Ag₂HgSiS₃Se in Cm, monoclinic / HSE / shortest interatomic distance d_min: 2.132 Å